First-principles data

r2SCAN molecular dynamics run on F/Cu(111) at a coverage of 9.1 atoms/nm², recoil ejection of Cu from the surface, kick along the outward normal to Cu, 9 Cu-Cu and 2 Cu-F bonds to the surface, 1.33 Å below the highest atom, 0.66 nm² cell at 0 K, one trajectory at 5.908 eV recoil (remark: may be off, as the trajectory didn't conserve energy well) finished: rise of the Cu (at 112.27 fs) = 3.57 Å, rise of the Cu (at 135.15 fs) = 4.02 Å, rise of the Cu (at 167.84 fs) = 4.55 Å